First-principles data

## In₃PAs₂ (space group I4̄m2, #119)
r2SCAN results
E_form: -0.38 eV per atom

## Rb₂Ag₂HfTe₄ (space group C2/m, #12)
PBEsol results
E_form: -0.69 eV per atom

## HfSe₂ (hafnium diselenide) (space group R3̄m, #166)
rev-vdW-DF2 results
E_form: -1.34 eV per atom

## BaZrSn₂O₇ (space group C2, #5)
PBEsol results
E_form: -2.33 eV per atom